Task: estimate the DFT (r2SCAN) result for MgCd3S4 in P21/m.
Answer: theoretical band gap 1.1 eV